Simulation summary

Crystal  Symmetry  Functional  Remark  Formation energy [eV per atom]
CsRbCaFeH6  P3m1  LDA  doubtful: it includes the strain energy of another functional's geometry  -0.3
LiAgScAlS4  #82  r²SCAN  -  -1.4
Cs2BaTe2  Ibam  HSE  -  -1.4
Zr6CuAuAl4  #139  r2SCAN+rVV10  -  -0.5
YIr2GeP  #107  RPA@r2SCAN  -  -0.9
MgSn3Se3Te  #25  HSE  doubtful: it includes the strain energy of another functional's geometry  -0.5
Pt2NiPdTe8  #2  rVV10  -  -0.3
Ca6HfS8  #225  WC  doubtful: it includes the strain energy of another functional's geometry  -2.2